DFT results

Si(001)-2×1 surface without adsorbates, band of the rock of AsH2 bonded to Si (one mode per cell) at the reacting site after the step AsH3(g) → AsH2* + H* (at the two atoms of one dimer (bare Si and bare C)), 2.4 nm² cell by PBEsol (remark: not checked against measurements; the product may have lower forms) → per-cell infrared absorption intensity for light polarized normal to the surface 0.0 km/mol
bare Ru(0001), band of the skeletal bend at C bonded to O, two Ru and W (mixed with the W-C stretch of C bonded to O and W; the 2nd highest in wavenumber of 3 such; one mode per cell) at the reacting site after the step W(CO)6 → W(CO)5* + CO*, 1.0 nm² cell by r2SCAN+rVV10 (remark: not checked against measurements; the product may have lower forms) → per-cell infrared absorption intensity for light polarized normal to the surface 0.0 km/mol
hydroxylated α-Al2O3(0001), with 15.3 bridging OH per nm², band of the bend of OH bonded to two Al (mixed with the bend of OH bonded to two Al and Hf; the 2nd highest in wavenumber of 3 such; 5 modes per cell) at the reacting site before the step O-H* + (O)2HfCl2* → (O)3HfCl* + HCl (earlier: HfCl4 binds at O-H and loses Cl as HCl, then the grafted group loses Cl as HCl to another O-H), 1.4 nm² cell by r2SCAN+rVV10 (remark: not checked against measurements) → per-cell infrared absorption intensity for light polarized normal to the surface 200 km/mol
aminated m-HfO2(001) carrying 3.8 μ2-NH2 and 3.8 μ2-OH per nm², band of the O-H stretch of hydrogen-bonded OH bonded to three Hf (one mode per cell) at the reacting site after the step N-H* + HfCl4 → N-HfCl3* + HCl, 1.1 nm² cell by PBEsol (remark: not checked against measurements; the product may have lower forms) → per-cell infrared absorption intensity for light polarized normal to the surface 2.8 km/mol
amorphous InGaZnO4 surface carrying 6.9 × 10¹⁴ OH/cm², band of the O-H stretch of OH bonded to Ga and Zn (one mode per cell) at the reacting site after the step O-H* + O-AlCl2* → (O)2AlCl* + HCl (earlier: AlCl3 monomer binds at O-H and loses Cl as HCl), 1.2 nm² cell by PBEsol (remark: not checked against measurements; one small patch, and a learned potential made the glass; other bonds also changed, which the equation doesn't show; the product may have lower forms) → per-cell infrared absorption intensity for light polarized normal to the surface 23 km/mol
α-cristobalite SiO2(101) with 4.9 single silanols per nm², band of the Si-O stretch of OH bonded to Si (mixed with the bend of OH bonded to Si; motion of the slab's own bonds; 5 modes per cell) at the reacting site before the step O-SiMe3* + SiCl4 → O-SiCl3* + SiMe3Cl (earlier: SiMe3(NMe2) binds at O-H and loses NMe2 as HNMe2), 1.6 nm² cell by HSE06-D3(BJ) (remark: not checked against measurements) → per-cell infrared absorption intensity for light polarized normal to the surface 450 km/mol
bare W(110), band of the skeletal bend at W bonded to S and 10 W (mixed with the skeletal bend at S bonded to C and three W; W-S stretch of S bonded to C and three W; one mode per cell) at the reacting site after the step EtSH → SEt* + H* (EtSH dissociates at a bond to H), 1.1 nm² cell by PBEsol (remark: not checked against measurements; the product may have lower forms) → per-cell infrared absorption intensity for light polarized normal to the surface 0.0 km/mol
β-Si3N4(0001) with 6.0 NH2 and 6.0 NH per nm², band of the N-H stretch of weakly hydrogen-bonded NH bonded to two Si (one mode per cell) at the reacting site after the step N-H* + N-HfCl3* → (N)2HfCl2* + HCl (earlier: HfCl4 binds at N-H and loses Cl as HCl), 1.5 nm² cell by rev-vdW-DF2 (remark: not checked against measurements; the product may have lower forms) → per-cell infrared absorption intensity for light polarized normal to the surface 17 km/mol
bare Mo(110) surface, band of the rock of CH2 bonded to two Mo and O (mixed with the twist of CH2 bonded to two Mo and O; one mode per cell) at the reacting site after the step OMe* → H2C=O* + H* (earlier: OMe is adsorbed alone), 1.1 nm² cell by PBEsol (remark: not checked against measurements; the product may have lower forms) → per-cell infrared absorption intensity for light polarized normal to the surface 0.0 km/mol
hydroxylated bixbyite Y2O3(111) slab carrying 3.1 bridge-bonded OH per nm², band of the skeletal bend at Mo bonded to Cl and three O (mixed with the skeletal bend at Y bonded to six O; Y-O stretch of O bonded to Mo and Y; 2 modes per cell) at the reacting site after the step O-H* + MoO2Cl2 → O-MoO2Cl* + HCl, 1.9 nm² cell by r2SCAN+rVV10 (remark: not checked against measurements; the product may have lower forms) → per-cell infrared absorption intensity for light polarized normal to the surface 1.1 km/mol
bare (110) facet of InP, band of the umbrella of CH3 bonded to Si (3 modes per cell) at the reacting site after the step SiMe3(NMe2) → SiMe3* + NMe2*, 1.5 nm² cell by PBEsol (remark: not checked against measurements; the product may have lower forms; rough, from few k-points) → in-plane IR intensity per cell (x + y) 190 km/mol